Calculated properties

## Li3Fe2(PO4)3 [P2_1/c]
r²SCAN+U results
formation energy: -2.39 eV atom⁻¹

## CaNi4Ga [Cmmm]
r²SCAN results
average Bader volume per Ca atom: 12.4 Å^3
average Bader volume per Ni atom: 14.0 Å^3
average Bader volume per Ga atom: 14.9 Å^3

## BaAgZnF7 [P2_1/c]
r²SCAN results
distance to the convex hull: 22 meV/atom
cohesive energy of the solid: 3.78 eV atom⁻¹
ρ: 5.34 g/cm3

## apatite-type Ba5Mn3O12F
HSE results
theoretical band gap: 3.63 eV

## MgHfRhIr [F-43m]
r²SCAN results
wavelength of the dip in reflectivity: 430 nm
R_min at the reflectivity dip: 29 %

## SrCu2GaSe4 [I-42m]
r²SCAN results
mean Bader effective charge QB of Sr: 1.53 e
mean Bader effective charge QB of Cu: 0.49 e
mean Bader effective charge QB of Ga: 1.07 e
mean Bader effective charge QB of Se: -0.90 e

## BaMg2AuGa [I4mm]
r²SCAN results
average Bader volume per Ba atom: 28.5 Å^3
average Bader volume per Mg atom: 8.9 Å^3
average Bader volume per Au atom: 42.2 Å^3
average Bader volume per Ga atom: 38.9 Å^3

## CsCl-type NdMg
r²SCAN results
remark: metallic, and in good metals electrons carry most of the heat
electronic thermal conductivity κe at 300 K estimated using the Wiedemann-Franz law: 12 W/(m K)
ratio of bulk to shear moduli (K/G): 1.65
speed of sound (longitudinal): 3.84 km/s
shear wave velocity: 2.22 km/s
average sound speed v_avg: 2.47 km/s
ΘD: 237 K
minimum phonon thermal conductivity: 0.48 W/(m K)

## VCoP2 [Pmc21]
r²SCAN results
remark: With all its spins parallel, the crystal lies 3.1 meV per spin above this order in r2SCAN, which is far less than in the model. So its spins don't follow the model, and none of these values can be relied on
Curie-Weiss temperature θCW: -116 K

## Ba3In2 [I4/mmm]
r²SCAN results
distance between the nearest barium and indium atoms: 3.64 Å

## Sc2WC2 [C2/c]
r²SCAN results
D(EF) with spin-orbit interaction: 0.40 per eV per atom
cohesive energy Ec including the spin-orbit interaction: 6.73 eV atom⁻¹

## CaY2Zn2 [Cmcm]
r²SCAN results
unscreened Drude plasma energy: 2.95 eV
unscreened plasma energy (minimum over polarisation directions): 1.88 eV
ħω of the lowest plasmon: 12.10 eV
quasi-static Q_LSPR (−ε1/ε2) at 633 nm: 0.12
total solar absorptance of an opaque surface: 43 %
VLT (10 nm film): 31 %